Calculated properties

| compound | symmetry | functional | remark | result |
|---|---|---|---|---|
| SrMg4Ni | Pmma | DFT (r2SCAN) | - | bulk modulus 36 GPa |
| YTeCl | No. 59 | r2SCAN+rVV10 | - | mean atomic volume 32.9 Å3/atom |
| ordered ScZr0.5Ti0.5N2 | No. 10 | DFT (r2SCAN) | - | interband contribution to ε2 at 3 eV 2.9; interband contribution to ε2 at 5 eV 6.6 |
| La2PdAu4Ga3 | No. 115 | DFT (r2SCAN) | - | ρλ product along the least favorable axis 26.8 ×10⁻¹⁶ Ω m² |
| MgPd12Ga3 | No. 123 | DFT (r2SCAN) | - | average net Bader charge per Mg atom 1.62 e; average net Bader charge per Pd atom -0.31 e; average net Bader charge per Ga atom 0.70 e |
| SrZrO3 (strontium zirconium oxide) | No. 148 | r2SCAN shifted to the HSE06 gap | - | photon energy hν at the 1 per micron onset of direct absorption 6.45 eV; calculated E_onset − Eg 0.12 eV; photon energy hν at the 10 per micron onset of direct absorption 6.62 eV; direct absorption coefficient at 589 nm 0.00 per μm; ideal solar cell efficiency η (thickness L = 0.5 μm, direct absorption) 0.0 % |
| Ba2Sr3In2 | No. 12 | DFT (r2SCAN) | - | bulk modulus 16 GPa |
| ordered NaIn0.75Al0.25S2 | No. 166 | DFT (r2SCAN) | - | mean atomic volume 20.3 Å3/atom |
| Sr2PaO4 | No. 55 | r2SCAN shifted to the HSE06 gap | - | photon energy hν at the 10 per micron onset of direct absorption 1.63 eV; ideal solar cell efficiency η (thickness L = 0.5 μm, direct absorption) 32.4 % |
| MoNiRhPt | I-4m2 | DFT (r2SCAN) | - | shear modulus G 127 GPa; E 331 GPa; Poisson ratio 0.30; calculated density 13.7 g/cm³; bulk modulus under hydrostatic loading 282 GPa; universal anisotropy index A^U 0.65 |
| Ca2Au7Sn2 | No. 12 | DFT (r2SCAN) | - | average net Bader charge per Ca atom 1.46 e; average net Bader charge per Au atom -0.56 e; average net Bader charge per Sn atom 0.50 e |
| V4S9Br4 | P4/nmm | hybrid DFT (HSE06) | - | calculated smallest direct band-gap energy Eg,dir 1.70 eV |
| Au2NiAl | P4mm | DFT (r2SCAN) | metallic, and in good metals electrons carry most of the heat | ratio of bulk modulus to shear modulus 4.80; speed of sound (longitudinal) 3.89 km s⁻¹; transverse wave speed cT 1.57 km s⁻¹; vm 1.78 km s⁻¹; ΘD 216 K; amorphous limit of the lattice thermal conductivity 0.65 W/(m·K) |
| GaCr3Te6 | P3m1 | r2SCAN+rVV10 | - | mean atomic volume 27.3 Å3/atom |
| C10H18Cl2N2O4Zn | No. 15 | r2SCAN+rVV10 | - | unsigned quadrupole coupling constant (QCC) of Zn 3.40 MHz; max. NQR freq. (Zn) 0.955 MHz; electric field gradient Vzz at Cl 10.7 ×10²¹ V/m²; asymmetry parameter of the electric field gradient at Cl 0.07; unsigned quadrupole coupling constant (QCC) of Cl 21.2 MHz; max. NQR freq. (Cl) 10.6 MHz |
| YFe2Ga2B | No. 123 | DFT (r2SCAN) | - | interband contribution to ε2 at 3 eV 12; interband contribution to ε2 at 5 eV 10 |
| LaFeSiN | No. 129 | DFT (r2SCAN) | - | logarithmic volume derivative of the magnetic moment 1.37; bulk modulus under hydrostatic loading 137 GPa |
| LaCuGa | No. 194 | DFT (r2SCAN) | - | DOS at EF 0.75 per eV per atom |
| Ba4Ag4Si2Te9 | Pbam | r2SCAN+rVV10 | - | calculated smallest direct band-gap energy Eg,dir 1.01 eV; calculated band gap in the presence of spin-orbit coupling 0.60 eV |
| Sc4ZrRh5 | No. 123 | DFT (r2SCAN) | - | interband contribution to ε2 at 3 eV 7.1; interband contribution to ε2 at 5 eV 13 |
| BaGdAuS3 | No. 63 | DFT (r2SCAN) | - | electron DOS mass mde 1.2 m0; effective conduction band density of states (300 K) 3.4e+19 per cm³; separation between the lowest conduction band and the next one of the same spin 0.06 eV; hole mass 0.98 m0; hole DOS effective mass 1.1 m0; hole effective density of states (Nv) at 300 K 2.8e+19 per cm³ |
| Cr2AsSe | No. 187 | DFT (r2SCAN) | - | reflectance at 450 nm 34 %; reflectance at 550 nm 35 %; reflectance at 633 nm 33 %; reflectance at 650 nm 34 % |
| Ba2AuAs2 | No. 12 | r2SCAN+rVV10 | - | interband contribution to ε2 at 3 eV 11; interband contribution to ε2 at 5 eV 7.0 |
| MgPd4Zn2Ge | P4/mmm | DFT (r2SCAN) | - | electron occupation of the 4d subshell per palladium atom 9.5; normalized first moment of the occupied Pd 4d projected density of states about EF -3.49 eV; electron occupation of the 3d subshell per zinc atom 10; normalized first moment of the occupied Zn 3d projected density of states about EF -7.61 eV; electron occupation of the 4s subshell per germanium atom 1.5; normalized first moment of the occupied Ge 4s projected density of states about EF -9.46 eV |
| K2NiVSe4 | No. 70 | r2SCAN+rVV10 | - | electric field gradient Vzz at Se 9.18 ×10²¹ V/m²; asymmetry parameter of the electric field gradient at Se 0.52 |
| FeSi4As4 | P1 | DFT (r2SCAN) | - | mean atomic volume 17.9 Å3/atom |
| Ba4CoOs2O12 | R-3m | r2SCAN+U | - | electron occupation of the 2p subshell per oxygen atom 5.0; normalized first moment of the occupied O 2p projected density of states about EF -3.70 eV |
| BaCu2Al3 | No. 191 | DFT (r2SCAN) | - | calculated electronic band gap 0.00 eV |
| Ba3FeGe5O14 | No. 5 | r2SCAN+U | - | electron band mass 0.42 m0 |
| YPt2Zn5 | No. 71 | DFT (r2SCAN) | metallic, and in good metals electrons carry most of the heat | ratio of bulk modulus to shear modulus 3.58; speed of sound (longitudinal) 3.80 km s⁻¹; transverse wave speed cT 1.71 km s⁻¹; vm 1.93 km s⁻¹; ΘD 223 K; amorphous limit of the lattice thermal conductivity 0.60 W/(m·K) |
| MgZnCoF6 | P-31c | r2SCAN+U | - | depth of the opposite-spin VBM below the overall VBM 0.80 eV; energy separation between the spin-up and spin-down conduction band minima 0.22 eV |
| VCuZn2 | No. 123 | DFT (r2SCAN) | - | unsigned quadrupole coupling constant (QCC) of Cu 12.9 MHz; max. NQR freq. (Cu) 6.43 MHz; electric field gradient Vzz at Zn -1.81 ×10²¹ V/m²; asymmetry parameter of the electric field gradient at Zn 0.00; unsigned quadrupole coupling constant (QCC) of Zn 5.35 MHz; max. NQR freq. (Zn) 1.60 MHz |